ordered NbAs0.375P0.625 (space group Pmm2, #25) by optB86b-vdW => electronic density of states near the Fermi level (within about 0.4 eV) 0.296 states/eV per atom
WAlO4 (space group C2/m) by PBEsol+SOC => calculated widest band gap in the vicinity of the Fermi level 1.075 eV, calculated electronic gap between occupied and empty levels 1.075 eV
calcium iron cobalt carbide CaFeCoC2 (space group I-4m2, #119) by TM => electronic density of states near the Fermi level (within about 0.4 eV) 0.421 states/eV per atom
intermetallic La2RhBi4 (space group P-4m2, #115), Si-for-Bi substitution (site 2 of 3), 1 in 16 by DFT-r2SCAN => unit cell dimension a 4.614 Å, length of lattice vector c 9.949 Å, mean distance between the dopant and its 8 nearest neighbours 3.293 Å, per-atom volume change ΔV/V0 -1.339 %
intermetallic Ni3InSn2 (space group P6/mmm, #191), Ga-for-In substitution, 1 in 6 by BEEF-vdW => electronic density of states near the Fermi level (within about 0.4 eV) 0.465 states/eV per atom
intermetallic RuIr6Ga (space group P4/mmm, #123), Hg-for-Ga substitution, 1 in 4 by DFT-r2SCAN => electronic density of states near the Fermi level (within about 0.4 eV) 0.703 states/eV per atom
hafnium zirconium titanium selenide Hf2Zr2TiSe10 (space group Cm, #8), nanosheet, 1 layer by HSE06+D3 => average nearest-neighbour interatomic distance 2.629 Å, height difference Δz between the highest and lowest atoms 3.194 Å, unit cell dimension a 3.726 Å, b lattice parameter 32.19 Å
intermetallic Ta3Ru4Cu (space group Pmmm, #47), neutral B at an interstitial site, 32-atom cell, from the pure elements by DFT-PBEsol => defect formation energy 0.42 eV